Relaxed structures from a DFT study of randomly placed Ni atoms on Al sites in Al3Sc (Pm-3m); 12.0 per 100 lattice sites, or 16% of the Al sites

They can include metastable forms, forms that only their symmetry keeps from distorting, and reference structures, such as a clean host or a free molecule. Many lattices were held, and may come from another functional. Learned potentials proposed many of the starting structures, and made any amorphous part.

A periodic cell (131 Al, 25 Ni and 52 Sc atoms), relaxed in PBEsol with the lattice free:
208
Lattice="-0.0011 8.0137 -12.085 -0.0074 12.0147 8.0527 16.0557 -0.0075 -0.0035" pbc="T T T"
Al 6.039 7.959 -10.061
Al 4.018 10.011 -10.065
Al 8.025 10.004 -10.069
Al 1.992 7.93 -10.017
Al 10.047 7.926 -10.04
Al 14.03 7.947 -10.042
Al 12.129 9.997 -9.999
Al 15.952 9.982 -9.992
Ni 2 5.958 -8.169
Ni 10.064 6.019 -8.137
Sc 4.006 7.997 -8.053
Sc 8.029 8.012 -8.068
Sc 12.011 7.987 -8.059
Al 2.051 10.034 -8.066
Ni 14.04 9.979 -8.061
Sc 8.041 12.029 -8.067
Sc 3.985 12.069 -8.076
Al 6.032 5.981 -8.033
Al 14.048 5.997 -7.977
Sc 0.039 7.985 -8.018
Al 10.036 9.985 -7.984
Sc 0.025 12.051 -8.049
Sc 12.004 12.071 -8.04
Al 6.037 14.012 -8.047
Al 5.953 10.048 -7.916
Al 10.006 14.186 -7.918
Al 8.353 6.081 -6.151
Al 6.004 4.022 -6.059
Al 3.598 5.94 -6.147
Al 0.45 5.954 -6.096
Al 11.76 6.083 -6.114
Al 14.035 8.096 -6.108
Al 12.036 9.995 -6.096
Al 15.968 10.019 -6.101
Al 14.026 11.948 -6.12
Ni 8.03 14.012 -6.127
Al 11.987 14.154 -6.059
Ni 10.075 16.011 -6.106
Al 5.968 8.051 -6.039
Ni 10.047 8.089 -6.05
Al 2.078 8.342 -5.98
Ni 4.057 10.007 -6.025
Al 8.1 9.994 -6.048
Al 2.061 11.789 -5.98
Al 6.034 12.163 -6.013
Al 9.982 12.277 -5.995
Al 3.989 13.992 -5.973
Al 15.993 14.016 -6.014
Al 6.075 15.751 -5.951
Al 1.983 15.981 -6.018
Al 13.988 16.55 -5.975
Al 10.083 17.944 -4.265
Sc 7.999 4.051 -4.054
Al 14.085 6.035 -4.091
Sc 0.018 8.038 -4.075
Al 10.039 10.022 -4.145
Al 6.003 10.088 -4.075
Sc 16.037 11.97 -4.053
Sc 8.008 12.139 -4.08
Sc 12.07 12.073 -4.058
Ni 10.111 14.019 -4.066
Sc 8.18 15.809 -4.138
Sc 12.001 15.992 -4.05
Al 6.059 17.946 -4.061
Al 1.993 18.086 -4.074
Sc 8.041 19.995 -4.051
Sc 0.044 4.035 -3.996
Sc 3.977 4.006 -4.045
Sc 12.079 4.037 -4.043
Al 5.927 6.032 -4.012
Al 10.039 6.07 -4.024
Sc 8.005 8.018 -4.036
Sc 12.066 8.035 -4.03
Sc 3.989 8.08 -4.048
Al 14.085 10.025 -3.957
Ni 2.017 10.06 -4.011
Sc 4.009 11.983 -4.041
Ni 5.999 13.972 -4.038
Sc 3.973 16.017 -4.019
Sc 16.034 16.056 -4.038
Sc 4.031 19.999 -4.005
Sc 12.036 19.975 -4.027
Sc 16.008 19.997 -4.01
Al 2.089 6.055 -3.86
Al 1.931 13.996 -3.855
Ni 13.978 17.989 -3.877
Al 14.069 14.021 -3.817
Al 8.126 1.985 -2.102
Al 11.988 1.955 -2.096
Al 10.051 3.926 -2.103
Ni 4.092 5.995 -2.06
Al 1.926 8.284 -2.113
Al 4.042 10.089 -2.056
Al 7.948 10.126 -2.06
Al 1.877 11.84 -2.058
Ni 5.999 11.953 -2.063
Al 10.096 12.322 -2.108
Al 4.244 13.911 -2.094
Al 6.055 15.969 -2.103
Al 14.023 16.035 -2.052
Al 0.099 1.928 -2.008
Al 3.881 1.936 -2.015
Al 14.07 4.011 -2.014
Al 5.942 4.061 -2.03
Al 8.026 6.018 -2.03
Al 12.086 6.033 -2.014
Al 5.943 7.957 -2.038
Al 10.03 8.064 -2.027
Al 14.13 8.105 -2
Ni 16.015 10.025 -2.011
Al 12.015 10.062 -2.028
Al 14.12 11.996 -2.007
Al 7.789 13.914 -2.044
Ni 0.012 14.035 -2.004
Ni 12.05 14.076 -1.998
Al 10.087 15.791 -2.03
Al 1.942 16.032 -1.985
Al 8.2 17.919 -2
Al 3.931 17.989 -1.96
Al 11.973 17.974 -2.003
Al 16.032 18.009 -2
Al 2.08 4.213 -1.91
Al 0.067 6.048 -1.947
Al 14.062 14.018 -0.214
Al 14.03 1.951 -0.062
Al 5.931 6.019 -0.075
Sc 3.876 7.96 -0.106
Al 5.973 10.061 -0.116
Al 1.934 14.011 -0.125
Al 1.995 1.928 -0.034
Al 6.027 1.996 -0.043
Al 10.055 1.973 0.023
Sc 4.004 4.002 0.017
Sc 8.035 4.003 -0.018
Sc 12.061 3.999 0.003
Sc 16.024 3.968 0.009
Ni 1.941 5.962 0.042
Al 10.049 6.02 -0.017
Sc 0.068 8.021 0.007
Sc 8.02 8.04 -0.025
Sc 12.046 8.035 0.002
Al 1.938 9.996 0.038
Al 10.075 10.051 0.047
Sc 3.955 12.009 -0.005
Sc 8.056 12.013 0.025
Sc 12.063 12.023 -0.007
Sc 16.013 11.978 0.027
Al 6.007 13.939 -0.003
Al 10.084 13.99 0.005
Sc 0.007 16.028 -0.005
Sc 4.003 15.967 -0.046
Sc 8.044 15.957 0.014
Sc 12.028 16.001 0.034
Al 14.078 6.074 0.121
Al 14.039 9.941 0.103
Al 3.732 6.108 1.936
Al 1.974 4.031 1.955
Al 6.004 4.033 2.012
Al 10.057 4.024 2.029
Al 8.053 6.031 2
Al 0.127 6.111 1.977
Al 12.091 6.085 2.032
Ni 1.945 8.042 2.042
Al 5.948 7.972 1.962
Ni 14.117 7.962 1.982
Al 10.088 8.121 2.036
Al 3.897 9.91 1.977
Al 7.988 10.002 2.008
Ni 11.985 10.029 1.976
Al 1.962 11.988 2.002
Al 5.978 11.991 2.003
Al 0.094 14.073 2.008
Al 3.872 14.059 1.983
Ni 2.005 15.934 1.985
Al 14.071 16.005 2.013
Al 14.051 3.928 2.093
Al 15.965 9.884 2.073
Al 13.988 11.808 2.069
Al 10.09 11.947 2.101
Al 8.118 13.982 2.098
Al 11.995 13.969 2.108
Al 10.042 15.92 2.067
Al 14.055 6.047 3.928
Sc 12.225 8.209 3.94
Al 1.977 6.071 4.014
Sc 7.965 8.011 4.01
Al 1.977 9.962 3.961
Al 5.976 9.98 4.046
Ni 14.134 10.029 4.006
Sc 12.091 11.853 4.049
Sc -0.003 12.006 4.017
Sc 3.973 11.991 3.999
Sc 7.999 11.953 4.032
Al 1.99 14.019 4.032
Al 5.988 14.016 4.022
Ni 10.074 13.962 4.037
Al 14.061 13.975 4.047
Sc 4.018 7.981 4.076
Sc 15.986 8.017 4.082
Al 10.066 9.908 4.203
Al 8.045 9.913 6.039
Ni 11.949 9.998 6.042
Al 0.169 10.095 6.024
Al 3.892 10.057 6.04
Al 6.007 12.002 6.03
Al 10.069 12.018 5.967
Al 13.979 11.538 6.088
Ni 1.986 12.037 6.058

A periodic cell (131 Al, 25 Ni and 52 Sc atoms), relaxed in PBEsol with the lattice free:
208
Lattice="-12.0635 -8.0426 -4.0091 -8.035 4.0189 12.0103 -4.0198 12.0569 -8.0084" pbc="T T T"
Sc -16.068 4.045 -11.974
Al -11.879 6.009 -10.095
Ni -14.099 3.955 -10.025
Al -14.13 6.028 -8.568
Sc -12.078 7.988 -8.056
Sc -16.055 4.042 -8.027
Sc -12.077 4.088 -8.017
Al -10.042 6.057 -7.975
Sc -8.053 8.062 -8.002
Al -13.992 -2.051 -7.876
Ni -14.076 2 -7.936
Al -6.025 10.069 -7.942
Al -16.027 1.958 -6.064
Al -12.139 2.024 -6.066
Al -14.059 3.984 -6.051
Al -18.106 4.056 -6.053
Al -5.986 12.208 -6.069
Al -10.143 -0.095 -5.978
Al -14.015 -0.009 -6.021
Al -8.078 2.007 -6.011
Al -10.064 4.034 -5.991
Al -8.02 6.041 -6.005
Al -15.98 6.056 -6.037
Al -13.947 8.133 -5.95
Al -6.037 8.077 -5.993
Ni -12.084 -2.053 -5.944
Al -12.054 6.078 -5.915
Al -10.158 8.217 -5.95
Al -8.217 10.129 -5.935
Al -3.805 10.106 -5.906
Al -18.094 1.93 -4.154
Sc -16.086 4.036 -4.051
Al -10.19 -2.083 -3.972
Al -13.976 -2.029 -4.038
Sc -16.054 -0.005 -3.986
Sc -12.053 0.049 -3.955
Sc -8.071 -0.009 -4.002
Al -10.006 2.01 -3.998
Al -6.032 2.008 -3.992
Sc -8.039 4.04 -3.994
Sc -4.012 4.019 -3.965
Al -18.091 6.034 -4.038
Sc -16.07 8.043 -3.993
Sc -8.102 8.03 -4.014
Sc -4 8.019 -3.998
Ni -9.956 10.032 -4.014
Al -14.007 10.055 -4.031
Sc -8.056 12.097 -4.035
Al -14.062 2.081 -3.925
Sc -12.036 4.006 -3.946
Al -6.03 6.075 -3.929
Al -6.042 9.999 -3.922
Sc -12.191 -4.187 -3.776
Sc -11.902 8.207 -3.797
Al -13.953 5.999 -3.722
Al -10.126 6.047 -3.627
Al -10.11 -6.035 -3.539
Al -8.152 9.941 -2.06
Al -10.119 11.817 -2.086
Ni -12.169 -6.098 -2.002
Ni -10.078 -3.884 -1.998
Al -15.955 -2.072 -2.014
Al -12.05 -2.037 -1.971
Al -8.159 -2.028 -1.997
Al -14.055 -0.012 -1.995
Al -6.096 0.108 -1.986
Ni -7.979 2.017 -1.967
Al -16.029 2.067 -2.026
Al -6.062 3.889 -1.987
Al -18.111 4.006 -2.038
Ni -14.089 3.999 -1.986
Al -1.925 4.017 -1.954
Al -20.12 6.015 -2.008
Al -16.082 5.983 -2.012
Ni -12.088 6.06 -1.978
Al -7.947 6.116 -1.997
Al -4.087 6.087 -1.982
Ni -6.061 8.042 -2.02
Al -14.028 8.143 -1.998
Ni -12.107 10.089 -1.953
Ni -14.101 -3.981 -1.928
Al -9.986 0.298 -1.895
Al -3.893 2.02 -1.949
Al -12.112 2.058 -1.939
Al -9.965 3.744 -1.914
Ni -9.969 8.027 -1.941
Al -18.093 8.103 -1.936
Al -16.14 10.049 -1.937
Al -10.048 6.04 -0.255
Al -14.001 -5.945 -0.173
Al -14.051 5.969 -0.211
Sc -12.006 -4.024 -0.051
Sc -12.033 7.976 -0.097
Al -10.167 9.969 -0.079
Al -10.052 14.116 -0.099
Sc -16.102 -4.039 0.001
Al -14.105 -2.067 0.007
Al -9.999 -2.032 0.003
Sc -16.07 0.003 -0.032
Sc -12.071 -0.003 0.011
Sc -8.04 0.042 0.032
Sc -4.04 -0.008 0.015
Al -18.11 1.981 -0.026
Ni -2.026 1.968 -0.043
Al -14.077 2.081 -0.04
Sc -20.131 4.006 0
Sc -16.113 4.021 -0.008
Sc -8.021 4.019 -0.014
Sc -3.972 4.038 -0.014
Sc -12.059 4.057 -0.049
Al -22.123 6.066 0.011
Al -6.041 6.071 -0.047
Sc -20.123 8.022 0.014
Sc -16.053 8.002 -0.011
Sc -8.045 8.025 0.003
Ni -18.084 10.039 -0.004
Al -13.939 10.035 0.023
Sc -8.075 12.029 -0.043
Sc -12.042 12.099 -0.029
Al -6.135 -1.94 0.139
Ni -10.019 2.042 0.064
Al -6.037 1.994 0.074
Al -18.069 6.025 0.075
Ni -6.009 0.052 1.939
Al -11.935 2.027 1.927
Al -3.904 2.069 1.924
Al -10.002 4.09 1.92
Ni -8.015 5.997 1.883
Al -18.045 8.01 1.947
Al -16.165 10.049 1.903
Al -14.104 -3.98 1.979
Ni -16.014 -2.034 1.976
Al -12.037 -2.015 1.996
Ni -8.088 -2.024 1.957
Al -14.14 -0.09 1.994
Al -18.041 -0.031 1.992
Al -10.019 -0.003 1.959
Al -20.119 1.965 1.994
Al -16.098 2.009 2.008
Al -8.077 2.009 1.963
Al -18.068 4.079 2.007
Al -14.15 4.146 1.974
Al -6.045 4.166 1.975
Ni -16.142 6.033 2.009
Al -12.038 6.013 1.96
Al -10.043 7.936 1.972
Al -6.068 7.875 2.016
Al -14.066 7.998 1.951
Ni -12.06 10.021 1.958
Al -8.038 10.011 1.973
Al -10.12 11.946 1.967
Al -13.995 11.982 1.985
Al -12.065 14.085 2.006
Al -22.109 3.993 2.052
Al -20.36 6.103 2.1
Al -17.998 -2.124 3.696
Al -14.135 -2.015 3.931
Sc -20.104 -0.111 3.949
Sc -7.902 -0.144 3.855
Al -6.033 2.02 3.902
Sc -8.021 4.076 3.924
Al -18.062 6.049 3.906
Al -14.009 10.035 3.891
Al -10.117 10.008 3.894
Sc -16.071 -4.034 3.998
Sc -16.113 -0.007 4.045
Sc -12.062 0.002 4
Al -14.071 2.001 3.994
Sc -20.099 4.01 3.995
Sc -16.109 3.993 4.029
Sc -12.07 4.013 3.969
Al -14.094 6.024 3.977
Sc -12.066 8.001 3.965
Sc -8.055 7.961 3.999
Sc -16.069 8.058 3.991
Sc -12.049 12.073 4.028
Al -18.189 1.963 4.101
Al -9.995 2.051 4.067
Al -10.124 5.935 4.194
Al -5.94 5.964 4.209
Al -7.96 2.121 5.937
Ni -6.044 3.964 5.95
Al -18.091 -3.952 6.009
Al -9.937 -0.116 5.956
Al -16.085 1.997 6.028
Al -4.129 2.041 5.974
Al -11.988 2.068 5.985
Ni -10.004 3.955 5.953
Al -14.019 4.118 5.998
Al -8.045 5.877 5.977
Ni -12.118 6.018 5.97
Al -14.003 7.927 6.008
Al -10.111 8.003 5.996
Al -12.071 10.029 6.009
Al -20.181 -2.018 6.058
Al -16.064 -2.011 6.088
Al -14.076 -0.087 6.08
Al -18.235 0.018 6.07
Al -10.141 5.918 7.725
Al -10.019 2.083 7.869
Sc -16.127 0.009 8.023
Sc -11.994 0.033 7.985
Al -14.083 2.02 8.003
Sc -12.076 4.015 8.018
Sc -8.03 4.033 8.022
Al -14.06 -0.023 9.939
Al -12.04 2.018 10.015
Al -10.045 4.094 10.058

A periodic cell (131 Al, 25 Ni and 52 Sc atoms), relaxed in PBEsol with the lattice free:
208
Lattice="-4.014 12.0493 0.004 0.005 -0.0037 -16.0669 -16.0534 -4.0155 0.004" pbc="T T T"
Sc -16.072 0.01 -16.055
Sc -12.062 -0.023 -16.054
Sc -3.966 0.024 -16.055
Ni -10.039 6.04 -16.051
Sc -4.007 12.039 -16.051
Al -14.009 1.993 -15.995
Al -6.002 2.019 -16.038
Ni -10.032 10.009 -16.044
Al -14.108 -2.016 -15.938
Al -1.915 2.069 -15.818
Al -14.136 6.098 -15.755
Al -8.122 6.016 -14.154
Al -10.02 8.079 -14.173
Al -11.953 -2.087 -14.065
Ni -16.001 -2.001 -14.077
Al -6.008 -0.131 -14.112
Al -14.065 0.014 -14.057
Al -10.091 0.077 -14.068
Al -16.336 1.949 -14.137
Ni -12.02 2.009 -14.083
Al -7.988 2.004 -14.064
Al -4.005 2.087 -14.061
Al -14.018 3.913 -14.079
Al -10.096 3.984 -14.123
Ni -2.002 3.998 -14.085
Al -17.993 4.118 -14.108
Al -5.986 4.223 -14.124
Ni -16.127 6.032 -14.066
Al -3.709 5.956 -14.135
Al -11.916 6.065 -14.127
Al -5.996 7.834 -14.125
Ni -14.036 8.1 -14.089
Al -12.051 9.995 -14.113
Al -8.037 10.014 -14.104
Al -4.056 10 -14.055
Al -1.953 -0.026 -14.05
Al -18.06 7.958 -14.049
Al -14.119 6.113 -12.414
Al -1.9 2.076 -12.324
Al -14.141 -2.035 -12.186
Al -13.983 1.999 -12.152
Al -10.02 -2.077 -12.133
Sc -3.973 0.009 -12.078
Al -10.11 2.013 -12.14
Sc -16.023 3.997 -12.094
Sc -8.018 4.019 -12.072
Sc -12.052 4.074 -12.053
Sc -12.027 8.038 -12.076
Sc -4.006 8.019 -12.088
Sc -16.059 0.033 -12.049
Sc -12.054 -0.048 -12.044
Sc -7.999 -0.047 -12.043
Al -18.058 2.041 -11.971
Al -5.99 1.989 -12.047
Sc -4.004 4.031 -12.034
Al -18.034 5.949 -12.014
Al -10.016 6.082 -11.983
Sc -16.087 8.024 -12.045
Sc -8.005 8.02 -12.033
Sc -4.042 11.982 -12.01
Al -6.008 6.07 -11.933
Al -9.935 9.956 -11.887
Al -6.077 9.958 -11.834
Ni -18.089 4.014 -10.05
Al -16.123 5.942 -10.054
Ni -10.02 7.982 -10.085
Ni -5.976 7.987 -10.056
Ni -8.027 10.124 -10.094
Al -16.223 -2.038 -9.999
Al -12.066 -2.028 -10.02
Al -5.934 -0.132 -9.996
Al -14.07 -0.045 -10.018
Al -10.013 -0.041 -10.041
Al -12.047 2.006 -10.042
Al -8.007 1.984 -10.04
Al -3.877 1.972 -9.982
Al -16.116 2.079 -10.029
Al -14.045 4.041 -10.045
Al -10.019 4.005 -10.049
Al -6.004 3.989 -10.032
Al -2.02 3.961 -10.01
Al -11.965 6.101 -10.038
Al -8.024 6.098 -10.045
Al -4.002 6.145 -10.034
Al -18.088 8.049 -10.031
Al -14.045 8.016 -10.047
Al -4.107 9.897 -9.97
Al -2.043 -0.154 -9.927
Al -11.811 9.936 -9.94
Sc -7.986 8.306 -8.265
Ni -2.026 1.977 -8.057
Al -18.08 5.933 -8.111
Al -9.969 6.132 -8.102
Al -6.051 6.097 -8.141
Al -2.033 6.084 -8.097
Sc -4.023 -0.106 -8.038
Sc -16.086 0.004 -8.035
Sc -12.02 0.012 -8.019
Sc -7.996 0.004 -8.018
Al -10.019 2.005 -8.007
Al -5.934 1.993 -7.992
Sc -16.041 4.011 -7.974
Sc -12.032 4.045 -8.011
Sc -8.004 4 -8.014
Sc -4.019 4.026 -8.029
Al -14.05 6.03 -8.021
Sc -20.041 8.032 -8.016
Sc -16.07 7.995 -8.024
Sc -12.041 8.024 -7.984
Sc -4.063 8.031 -7.983
Ni -10.023 10.056 -7.994
Ni -5.985 10.094 -7.97
Al -10.077 -2.033 -7.936
Al -14.065 1.96 -7.923
Al -13.952 -1.921 -7.711
Al -16.132 -1.962 -6.092
Al -2.075 0.139 -6.123
Ni -4.023 1.985 -6.052
Al -2.093 3.897 -6.067
Al -9.951 8.119 -6.092
Al -11.895 10.067 -6.067
Ni -11.97 -2.004 -5.988
Al -10.054 -0.079 -6.005
Ni -14.065 0.074 -6.004
Al -5.931 0.151 -5.962
Al -16.115 1.944 -5.969
Al -12.093 1.97 -6.006
Al -18.094 3.942 -5.951
Al -10.015 4.051 -6.01
Al -7.892 6.063 -6.004
Al -18.031 7.984 -6.015
Al -6.055 8.064 -6.014
Al -7.966 10.065 -6.023
Al -4.145 10.06 -6.046
Al -7.968 2.005 -5.94
Al -5.96 3.884 -5.928
Al -14.048 4.1 -5.924
Al -15.996 6.024 -5.926
Al -4.067 6.003 -5.944
Al -12.12 6.062 -5.927
Al -14.094 8.071 -5.934
Al -14.005 -1.923 -4.31
Sc -0.014 0.045 -4.057
Al -14.072 1.95 -4.08
Al -2.068 2.009 -4.069
Ni -5.998 6 -4.052
Al -10.063 -1.965 -3.985
Sc -16.103 -0.019 -4.025
Sc -12.05 -0.006 -4.041
Sc -7.999 -0.02 -4.001
Sc -4 0.016 -3.975
Ni -6.023 2.015 -3.993
Sc -16.085 3.999 -4.001
Sc -12.005 4.006 -3.991
Sc -8.022 4.045 -3.998
Sc -4.025 3.994 -4.023
Ni -14.081 6.044 -4.019
Ni -2.043 6.011 -4.013
Al -10.015 6.065 -4.029
Sc -8.006 8.047 -3.957
Sc -4.05 8.008 -4.009
Sc -16.095 8.052 -3.984
Sc -12 8.088 -4.005
Al -9.997 10.057 -4
Al -10.015 1.95 -3.925
Al -18.156 6.008 -3.901
Al -5.962 10.044 -3.853
Al -14.051 4.099 -2.071
Al -15.982 6.019 -2.051
Al -14.048 7.931 -2.069
Al -16.089 -1.993 -2.007
Al -11.981 -1.954 -2.011
Al -8.025 -1.965 -1.953
Al -14.07 -0.016 -2.017
Ni -10.052 0.024 -2.017
Al -6.016 -0.002 -1.973
Al -1.952 -0.022 -1.994
Al -11.982 1.947 -2.005
Al -16.184 2.011 -2.015
Al -7.977 1.987 -2.048
Al -4.093 2.032 -2.041
Al -18.118 3.916 -2.008
Al -6.013 4.135 -2.044
Al -2.032 4.142 -2.016
Al -12.064 6.046 -2.022
Al -4.009 6.009 -2.029
Al -5.972 7.895 -1.993
Al -18.135 7.981 -2.006
Ni -3.996 9.979 -1.968
Al -10.02 4.144 -1.939
Al -7.964 6.03 -1.948
Al -10.032 8.004 -1.892
Al -8.133 10.042 -1.916
Ni -2.013 6.036 -0.056
Al -5.948 10.009 -0.121
Al -10.043 -2.006 -0.014
Sc -8.044 0.014 -0.001
Al -10.09 1.971 -0.017
Sc -16.037 4.015 -0.021
Sc -12.074 4.043 -0.029
Sc -8.02 4.007 -0.009
Sc -3.984 4.042 -0.016
Al -18.063 6.012 -0.047
Ni -6.01 6.025 -0.023
Sc -16.076 8.038 -0.02
Sc -12.076 8.033 -0.013
Sc -7.999 8.018 -0.008
Sc -3.991 7.985 -0.008
